First-principles data

Within r2SCAN meta-GGA, the (11-20) surface of Cu3Al (P3m1) (6.6 Å film) is found to have a surface energy per unit area of 1.4 J/m².
The B_{Si} defect (site 3 of 9) in ordered Sn0.4375Si0.5625 (Cm) (on 1 of 27 sublattice sites) was studied in PET-MAD-S 1.6 (machine-learned potential), where its energy of substitution equals 0.6 eV.
The (100) surface of ScNi2B2C (I4/mmm) (5.0 Å film) was studied in HSE06 hybrid DFT, where its calculated bandgap equals 0.0 eV. Measurements on bulk ScNi2B2C (I4/mmm) find a band gap of 0 eV (a metal, no gap).
Within DFT-LDA, InPd3 (Pm-3m) is found to have an electronic density of states near the Fermi level (within about 0.4 eV) of 0.739 states/eV per atom.
AsAu3Ba6P2 (Immm) was studied in r2SCAN meta-GGA (remark: doubtful), where its me* equals 0.17 m_e.
Within optB88-vdW, a (1 1 0) slab of MgNbTi2 (P4/mmm) (d_slab = 4.7 Å) is found to have an electronic density of states near the Fermi level (within about 0.2 eV) of 1.456 states/eV per atom.
The neutral H_{i} defect in ClFeO2Sr (C2/m) (vs. pure elements, 30 atoms/cell) was studied in HSE06 hybrid DFT (remark: not the ground state; doubtful: it includes the strain energy of another functional's geometry), where its energy of formation equals 0.3 eV.
Within BEEF-vdW, a (10-10) slab of CoPt (P-3m1) (d_slab = 9.2 Å) (remark: doubtful: the cells may differ in a second way, such as a distortion that only some of them made, so their differences needn't come from the stated change) is found to have a work function φ of 5.4 eV.
Within DFT (PBEsol), a (0 0 1) slab of AlCo2Cu2 (I4/mmm) (d_slab = 7.1 Å) is found to have a work function φ of 4.6 eV.
The Na_{Cu} defect in Cu2GeS3 (Imm2) (with 10% sodium) was studied in HSE06 hybrid DFT, where its electronic density of states near the Fermi level (within about 0.4 eV) equals 0.011 states/eV per atom.
Within DFT (PBEsol), a film, in (0001) orientation, of Ni2Sn3 (approx. thickness 12 Å, In instead of the outermost Sn) (remark: doubtful) is found to have an electronic density of states near the Fermi level (within about 0.2 eV) of 0.455 states/eV per atom.
BaLa2Mn2O7 (I4/mmm) was studied in PBEsol+DMFT, where its largest lasting magnetic moment of any d shell in the paramagnetic regime equals 3.868 Bohr magnetons and its max. instantaneous d moment equals 3.997 Bohr magnetons.